| compound | system | theory | remark | result |
|---|---|---|---|---|
| (101) surface of α-cristobalite SiO2 with 4.9 Q³ silanols/nm² | band of the bend of OH bonded to Si (mixed with the Si-O stretch of OH bonded to Si; 2 modes per cell) at the reacting site after the step O-H* + SiH3(NiPr2) → O-SiH3* + HNiPr2, simulation cell of 1.6 nm² | r2SCAN+rVV10 | not checked against measurements; the product may have lower forms | infrared intensity (per cell, field normal to the surface) 150 km/mol |
| pristine (0001) facet of alpha-Al2O3 | band of the rock of CH3 bonded to Si (mixed with the Si-C stretch of CH3 bonded to Si; antisymmetric Si-C stretch of CH3 bonded to Si; the 4th highest in wavenumber of 4 such; 2 modes per cell) at the reacting site after the step SiMe3Cl → SiMe3* + Cl*, simulation cell of 1.4 nm² | GGA-PBEsol | not checked against measurements; other bonds also changed, which the equation doesn't show; the product may have lower forms; rough, from few k-points | infrared intensity (per cell, summed over both in-plane directions) 66 km/mol |
| hydroxyl-terminated monoclinic HfO2(-111) with 2.3 terminal and 2.3 bridged OH per nm² | band of the O-H stretch of OH bonded to Hf (one mode per cell) at the reacting site before the step O-H* + ZrCl4 → O-ZrCl3* + HCl, simulation cell of 1.3 nm² | r2SCAN+rVV10 | not checked against measurements | infrared intensity (per cell, field normal to the surface) 12 km/mol |
| otherwise H-passivated (110) surface of Si | band of the bend of SiH bonded to three Si (mixed with the bend of H bonded to Ge and Si; 2 modes per cell) at the reacting site after the step GeH3* → GeH* + H2(g) (at two bonded surface atoms (Si-GeH3 and Si-H)), simulation cell of 1.3 nm² | r2SCAN+rVV10 | not checked against measurements; the product may have lower forms | infrared intensity (per cell, field normal to the surface) 1.2 km/mol |
| clean Ir(111) surface | band of the bend of IrH bonded to 9 Ir (the higher in wavenumber of 2 such; one mode per cell) at the reacting site before the step C5H5* + H* → CpH (earlier: CpH dissociates at a bond to H), simulation cell of 1.0 nm² | r2SCAN+rVV10 | not checked against measurements | infrared intensity (per cell, field normal to the surface) 0.1 km/mol |
| β-Si3N4(0001) with 6.0 NH2 and 6.0 NH per nm² | band of the torsion of NH2 bonded to Si (mixed with the wag of NH2 bonded to Si; bend of NH bonded to two Si; one mode per cell) at the reacting site after the step N-HfCl(NH2)2* + NH3 → N-Hf(NH2)3* + HCl (earlier: HfCl4 binds at N-H and loses Cl as HCl, then NH3 replaces the grafted group's Cl with NH2, releasing HCl (twice)), 1.5 nm² cell | r2SCAN+rVV10 | not checked against measurements; the product may have lower forms; less sure, as it couples to atoms that were held | infrared intensity (per cell, field normal to the surface) 0.5 km/mol |
| clean InP(110) | band of the rock of CH3 bonded to Si (mixed with the antisymmetric Si-C stretch of CH3 bonded to Si; the 3rd highest in wavenumber of 4 such; 2 modes per cell) at the reacting site after the step SiMe3(NMe2) → SiMe3* + NMe2*, simulation cell of 1.5 nm² | GGA-PBEsol | not checked against measurements; the product may have lower forms | infrared intensity (per cell, field normal to the surface) 1.0 km/mol |
| amorphous InGaZnO4 surface with 6.9 OH groups per nm² | band of the bend of OH bonded to Ga and In (mixed with the Si-O stretch of OH bonded to Si; the lower in wavenumber of 2 such; one mode per cell) at the reacting site after the step O-SiH3* + H2O → O-SiH2(OH)* + H2 (earlier: SiH3(NiPr2) binds at O-H and loses NiPr2 as HNiPr2), simulation cell of 1.2 nm² | r2SCAN+rVV10 | not checked against measurements; one small patch, and a learned potential made the glass; the product may have lower forms | infrared intensity (per cell, field normal to the surface) 13 km/mol |
| bare Al(111) | band of the Al-Mo stretch of Mo bonded to four Al and four Cl (mixed with the motion of the slab's own bonds; Al-Cl stretch of Cl bonded to Al and Mo; one mode per cell) at the reacting site after the step MoCl5 → MoCl4* + Cl*, 1.1 nm² cell | r2SCAN+rVV10 | not checked against measurements; the product may have lower forms | infrared intensity (per cell, field normal to the surface) 1.3 km/mol |
| bare Ru(0001) | band of the antisymmetric W-F stretch of F bonded to W (one mode per cell) at the reacting site after the step WF5* → WF4* + F* (earlier: WF6 dissociates at its bond to F), 1.0 nm² cell | r2SCAN+rVV10 | not checked against measurements; the product may have lower forms | infrared intensity (per cell, field normal to the surface) 0.7 km/mol |
| hydroxylated bixbyite Y2O3(111), with 3.1 bridging OH per nm² | band of the umbrella of CH3 bonded to Si (3 modes per cell) at the reacting site after the step O-H* + SiMe3(NMe2) → O-SiMe3* + HNMe2, 1.9 nm² cell | rev-vdW-DF2 | not checked against measurements; the product may have lower forms | infrared intensity (per cell, field normal to the surface) 19 km/mol |
| clean Co(0001) surface | band of the Mo-Cl stretch of Cl bonded to Co and Mo (mixed with the symmetric Co-O stretch of O bonded to two Co and Mo; 2 modes per cell) at the reacting site after the step MoO2Cl2 → MoOCl2* + O*, simulation cell of 0.8 nm² | GGA-PBEsol | not checked against measurements; the product may have lower forms | infrared intensity (per cell, field normal to the surface) 3.0 km/mol |
| clean Mo(110) surface | band of the rock of CH2 bonded to two Mo and O (mixed with the twist of CH2 bonded to two Mo and O; one mode per cell) at the reacting site after the step OMe* → H2C=O* + H* (earlier: OMe is adsorbed alone), simulation cell of 1.1 nm² | GGA-PBEsol | not checked against measurements; the product may have lower forms | infrared intensity (per cell, field normal to the surface) 0.0 km/mol |
| (OH + H)/Ge(100)-(2×1) with one pair on every dimer and all pairs oriented alike along the row | band of the symmetric N-C stretch of CH3 bonded to N (3 modes per cell) at the reacting site after the step O-H* + Hf(NMe2)4 → O-Hf(NMe2)3* + HNMe2, simulation cell of 1.3 nm² | GGA-PBEsol | not checked against measurements; another conformer than in r2SCAN+rVV10; the product may have lower forms; rough, from few k-points | infrared intensity (per cell, summed over both in-plane directions) 360 km/mol |
| AlN(10-10), with one NH2 on each top Al and one H on each top N | band of the rock of NH2 bonded to Al (mixed with the Al-N stretch of NH2 bonded to Al; 2 modes per cell) at the reacting site after the step N-H* + MoO2Cl2 → N-MoO2Cl* + HCl, 0.9 nm² cell | GGA-PBEsol | not checked against measurements; the product may have lower forms | infrared intensity (per cell, field normal to the surface) 1.1 km/mol |
| 4H-SiC(0001) with each surface Si atom singly terminated by hydrogen | band of the rock of CH3 bonded to Si (the 3rd highest in wavenumber of 3 such; one mode per cell) at the reacting site after the step Si-H* + SiMe3(NMe2) → Si-SiMe3* + HNMe2, simulation cell of 1.0 nm² | GGA-PBEsol | not checked against measurements; the product may have lower forms | infrared intensity (per cell, field normal to the surface) 0.0 km/mol |
| one-third dissociated H2S monolayer on zinc-blende ZnS(110) (one molecule per surface Zn, fragments SH and H) | band of the rock of SH2 bonded to Zn (mixed with the wag of SH2 bonded to Zn; the higher in wavenumber of 2 such; one mode per cell) at the reacting site after the step S-H* + MoO2Cl2 → S-MoO2Cl* + HCl, simulation cell of 1.2 nm² | GGA-PBEsol | not checked against measurements; the product may have lower forms | infrared intensity (per cell, field normal to the surface) 1.2 km/mol |